First-principles data

optB88-vdW gives TaIr₃ in I4/mmm, tetragonal an enthalpy of formation of -0.62 eV per atom.
DFT (LDA) predicts that C14 TiCr₂ (-2.25% isotropic strain within the (101̄0) plane) has a DOS near E_F (about ±0.4 eV) of 0.779 states/eV per atom.
DFT-r2SCAN predicts that In2Al3P5 in R3m (-0.75% biaxial strain in the (10-10) plane) has an effective mass of electrons of 0.36 m₀.
DFT-r2SCAN predicts that FeCu2 in Fmmm (+1.5% biaxial strain in the (001) plane) (remark: not the ground state) has a magnetic moment per atom of 0.00 μB per atom.